Calculated properties

According to DFT-PBE, Li2ZrS3 [C2/m] has a formation energy of -1.5 eV per atom.
According to DFT-PBE, lithium gold antimonide (Li2AuSb) [No. 216] has a formation energy of -0.5 eV per atom.
At the DFT-r2SCAN level, CeMn4Al8 intermetallic [No. 139] shows a formation energy of -0.3 eV per atom.
According to r2SCAN+rVV10, indium tin chloride (InSnCl3) [No. 63] has a formation energy of -1.1 eV per atom.
According to DFT-PBE, CrTa3O6 [P63/mcm] has a formation energy of -2.2 eV per atom.
According to DFT-r2SCAN, cesium copper oxide (Cs3Cu2O5) [No. 12] has a formation energy of -1.1 eV per atom.
At the r2SCAN+rVV10 level, Ti2WB2C2 [P-6m2] shows a formation energy of -0.7 eV per atom.
At the DFT-r2SCAN level, BaAu4Al4 intermetallic [No. 87] (spin polarization neglected) shows a formation energy of -0.5 eV per atom.